rev-vdW-DF2 gives the band of the Si-O stretch of OH bonded to Si (mixed with the bend of OH bonded to Si; motion of the slab's own bonds; the 3rd highest in wavenumber of 3 such; one mode per cell) at the reacting site after the step O-H* + SiPh(OMe)3 → O-SiPh(OMe)2* + MeOH on α-cristobalite SiO₂(101) with a single-silanol density of 4.9 nm⁻² (simulation cell of 1.6 nm²) (remark: such values missed their lab check in r2SCAN+rVV10; the product may have lower forms) a harmonic frequency of 877 1/cm.